- tetragonal Y2Zn2Pb (P4/mbm): DFT-HSE06 (remark: doubtful: it includes the strain energy of another functional's geometry) formation energy -0.5 eV per atom
- orthorhombic KO(110) surface (Cmce), 9.6-Å-thick slab: DFT-r2SCAN ionization potential 2.5 eV
- trigonal Rh2Pd (P-3m1), neutral palladium monovacancy, 27 atoms per supercell: r²SCAN+SOC density of states within about 0.4 eV of the Fermi level 1.500 states/eV per atom
- tetragonal YRhAu2 (P4/mmm), neutral rhodium-on-gold antisite defect, 32 atoms per supercell: DFT-PBEsol (remark: doubtful) density of states within about 0.4 eV of the Fermi level 0.282 states/eV per atom
- tetragonal Cu2ZrF8 (I422): DFT-HSE06 lattice constant a 5.494 Å, lattice constant c 9.796 Å, density 4.160 g/cm³, mean distance to the nearest neighbour 1.914 Å, shortest distance between two atoms 1.895 Å
- rhombohedral CoCu5Sn6(11-20) surface (R-3), 7.0-Å-thick slab: DFT-PBEsol density of states within about 0.2 eV of the Fermi level 0.588 states/eV per atom
- tetragonal Ti3CrRu4(110) surface (P4/mmm), 4.3-Å-thick slab: DFT-PBEsol surface energy 2.6 J/m²
- ordered HfSe1.2Te0.8, tellurium-site bromine (site 3 of 4) in a sheet, on 1 of 8 sublattice sites: DFT-HSE06 calculated widest gap near the Fermi level 0.596 eV, calculated gap between filled and empty levels 0.000 eV
- NbCoGe (P63mc), (11-20) surface, 8.0 Å film: r²SCAN-L density of states within about 0.2 eV of the Fermi level 0.819 states/eV per atom
- triclinic Si6CGe5 (P1): DFT-HSE06 calculated widest gap near the Fermi level 0.713 eV, calculated gap between filled and empty levels 0.713 eV
- trigonal Au3Cu5Sn8 (P-3m1), neutral tin monovacancy (site 4 of 4), 48 atoms per supercell: DFT-r2SCAN density of states within about 0.4 eV of the Fermi level 0.333 states/eV per atom
- rhombohedral La2YGa6 (R-3m): DFT-r2SCAN volume 23 Å³ per atom
- hexagonal AlB2 (P6/mmm), aluminum-site titanium, on 1 of 24 sublattice sites: PET-OMat-S (machine-learned potential) substitution energy -2.8 eV
- β-V2O5 (P21/m), Ir substituting for V (4-fold site), 1 in 8: r²SCAN+rVV10 substitution energy 7.2 eV
- rhombohedral Ti5Ga2N3 (R-3m): DFT-PBEsol density of states within about 0.4 eV of the Fermi level 0.455 states/eV per atom
- Ca2Zn4GeSi3 (C222): DFT-PBEsol density of states within about 0.4 eV of the Fermi level 0.183 states/eV per atom
- tetragonal Nb2MoGa2(100) surface (P4/mbm), 13.5-Å-thick slab: DFT-HSE06 calculated band gap 0.0 eV
- trigonal VMoP2 (P-3m1): DFT-r2SCAN lattice constant a 3.174 Å, lattice constant c 6.331 Å, density 6.276 g/cm³, mean distance to the nearest neighbour 2.403 Å, shortest distance between two atoms 2.384 Å
- trigonal MgHgZnS3 (P3m1), mercury-site antimony (site 2 of 2), on 1 of 6 sublattice sites: DFT-r2SCAN lattice constant a 3.965 Å, lattice constant c 20.39 Å, mean distance from the doped site to its 4 nearest neighbours 2.659 Å, change in volume per atom 2.126 %
- Nb3Mo2Ru (Cmmm), (010) surface, 13.5 Å film: r²SCAN+SOC (remark: doubtful) density of states within about 0.2 eV of the Fermi level 0.655 states/eV per atom
- hexagonal CsSnBi(11-20) surface (P6_3mc), 9.2-Å-thick slab: LAK ionization potential 3.4 eV
- rhombohedral Ca5Y3S8 (R-3m), calcium-site hafnium (site 1 of 3), on 1 of 10 sublattice sites: r²SCAN+SOC density of states within about 0.4 eV of the Fermi level 0.337 states/eV per atom
- orthorhombic SrSnO3 (Pnma), strontium-site barium, on 1 of 8 sublattice sites: PET-OMat-S (machine-learned potential) substitution energy 0.5 eV
- tetragonal ScZr4N4(001) surface (I4/m), 6.8-Å-thick slab: DFT-r2SCAN density of states within about 0.2 eV of the Fermi level 0.408 states/eV per atom